## chalcopyrite BeSnAs₂, start: r²SCAN
G0W0@r2SCAN results
least direct gap by G0W0 from r2SCAN: 1.73 eV
excess of the least direct gap over the band gap by G0W0 from r2SCAN: 0.21 eV